First-principles data

r²SCAN run on molybdenum interfacial diffusion at the coincidence-lattice interface of Ru(0001) against N-terminated TiN(111), 16:13 supercell match, relative rotation 13.9°, with the strain (0.3% and 0.3%) applied to TiN (remark: this method missed its lab check; an idealized interface) finished: Mo_Ru–V_Ru pair migration barrier along [2-1-10] = 2.58 eV, Mo_Ru–V_Ru pair migration barrier along [01-10] = 2.58 eV